DFT results

DFT-PBEsol predicts that a (110)-oriented surface of CoPdZn2 (space group P4/mmm) (slab thickness = 4.1 Å) has a magnetization M of 0.31 μB per atom. DFT-PBEsol gives a neutral Cd interstitial in TlCdSb (space group Pnma) (24-atom cell) an average DOS within approximately ±0.4 eV of the Fermi level of 0.267 states/eV per atom. DFT-PBEsol gives MnFe2Co (space group Pmm2) a magnetization M of 1.90 μB per atom. DFT (LDA) predicts that a (11-20)-oriented surface of V4C3 (space group R-3m) (slab thickness = 4.3 Å) (remark: doubtful: it includes the strain energy of another functional's geometry) has an E_surf of 3.83 J/m². HSEsol gives a (11-20)-oriented surface of Ti4SiC2S (space group P-6m2) (slab thickness = 4.6 Å) a computed bandgap of 0.00 eV. DFT-PBEsol gives SrCaRhGa (space group R3m) (remark: without LO-TO splitting) a highest optical phonon frequency at Γ of 232 cm-1. DFT-r2SCAN gives a (100)-oriented surface of CaLa2Pd (space group Pnma) (slab thickness = 11.1 Å) an E_vac − E_F of 2.73 eV. DFT-r2SCAN gives a (11-20)-oriented surface of Sc4IrCoNi2 (space group R-3m) (slab thickness = 4.4 Å) an E_vac − E_F of 3.43 eV. DFT (LDA) gives a (110)-oriented surface of V5WRu4 (space group P4/mmm) (slab thickness = 8.5 Å) (remark: doubtful: it includes the strain energy of another functional's geometry) an E_surf of 3.12 J/m². DFT-HSE06 gives the (100) surface of D023 MgAg3 (space group I4/mmm) (8.1 Å film) a computed bandgap of 0.00 eV. r2SCAN+SOC gives a neutral Al-on-Ru antisite defect in LaRuPd2Al4 (space group R-3m) (relative to the pure elements, supercell of 32 atoms) (remark: doubtful: it includes the strain energy of another functional's geometry) an E_f of 1.86 eV. DFT-HSE06 gives CaV2O5 (space group P21/m) a lattice constant a of 3.563 angstrom, a lattice parameter b of 11.31 angstrom and a cell parameter along the c axis of 5.008 angstrom.